DFT results

compound, space group, system, functional, remark, result
Pb2ZrTiO6 (lead zirconate titanate 50/50), Pmm2, +2.4% biaxial (010) strain at constant perpendicular cell length, r2SCAN+rVV10, doubtful, electron effective mass m* 0.55 m_e
Ge3Si2C, Imm2, pressure: 10 GPa, revTPSS, -, electronic DOS in a window of about ±0.2 eV centered on the Fermi energy 0.108 states/eV per atom
HInO2, Pnnm, at the lattice parameters of HGaO2, r2SCAN meta-GGA, -, avg. NN distance rNN 1.368 Å; mean distance between the indium site and the 6 closest atoms 2.031 Å
WSe3 (tungsten triselenide), Pm-3m, -, r2SCAN meta-GGA, -, formation energy 0.22 eV/atom